Calculated properties

* wz-GaN:Zn,Hf with 12.5% Zn and 12.5% Hf as percentages of all cation sites, zero pressure, one Ga36Zn6Hf6N48 SQS: DFT-PBEsol (remark: not checked against measurements) thickness-mode electromechanical coupling coefficient kt² 5.7 %